Calculated properties

crystal; case; method; remark; result
Cl on O's site in amorphous InGaZnO4; at an O site originally bonded to Ga at 1.93 Å, Zn at 1.95 Å, Ga at 1.97 Å; HISS; "a learned potential made the glass; not checked against measurements; one site in one model; includes a lasting rearrangement of the glass"; (+/−) transition level below the conduction band -0.69 eV
gas-phase ion-pair formation e⁻ + MoEt → Mo⁺ + C2H5⁻ + e⁻; -; ωB97M-V//ωB97X-D3(BJ); not checked against measurements; minimum energy thermochemically required for the reaction at 0 K 8.98 eV
hydroxylated monoclinic ZrO2(-111), with 4.5 bridging OH per nm²; "O atom (in C5HF6O2; bonded to C, and to Zr of the surface; one of 2 alike) of reacted hexafluoroacetylacetone (enol) (split into C5HF6O2 (on Zr) and H (on O)), coverage 0.75 per nm²"; HSE06 ΔSCF on r²SCAN+rVV10 geometries; "its lab check passed, but had no case like this; other products may be lower; less sure, as electrons probably drifted into a level that the hole pulls down"; "binding energy Eb of the oxygen 1s level with respect to the vacuum level of the surface without adsorbates (calibrated to one measured line) 536.97 eV; O 1s core-level shift with respect to the substrate line 2.34 eV"
amorphous In-Ga-Zn-O (In:Ga:Zn = 1:2:1); O atom (bonded to 1 In and 2 Ga at 1.80 to 2.11 Å), pristine structure from quench run 3; r²SCAN with semicore states; "such values missed their lab check; a learned potential made the glass"; ¹⁷O QCC (C_Q) 4.74 MHz